{"compound": "zinc-blende ZnS", "measured": "formation enthalpy -205.2 kJ/mol, or -1.063 eV/atom (cubic, 298 K)", "method": "DFT-HSE06", "formation energy per atom [eV per atom]": -1.0}
{"compound": "orthorhombic yttrium monoaluminate", "method": "DFT-PBEsol", "shear elastic modulus [GPa]": 118, "Young modulus [GPa]": 297}
{"compound": "Sr2Pd3As3", "space_group": "Immm", "method": "DFT-r2SCAN", "shear elastic modulus [GPa]": 37, "Young modulus [GPa]": 97}
{"compound": "Zr2Zn2In", "space_group": "Cmmm, #65", "system": "(130) face", "method": "DFT-r2SCAN", "surface energy γ [J m-2]": 1.7}
{"compound": "Sn3GeO8", "space_group": "Immm", "system": "interstitial Au", "method": "r2SCAN, against HSE06's band edges", "min(ET − EV, EC − ET) for the deepest defect level [eV]": 1.04}
{"compound": "ScP5", "space_group": "P21/m", "method": "DFT-r2SCAN", "density [g/cc]": 2.96, "cohesive energy (E_coh) [eV per atom]": 4.03}
{"compound": "defect chalcopyrite zinc gallium telluride", "space_group": "I-4, #82", "measured": "band gap 1.35 eV (defect chalcopyrite, 298 K)", "method": "DD-RSH-CAM with spin-orbit coupling", "calculated VBM–CBM gap [eV]": 1.7}
{"compound": "Al2Ti5N3", "space_group": "R-3m, #166", "system": "(01-18) face", "method": "DFT-r2SCAN", "surface energy γ [J m-2]": 2.1}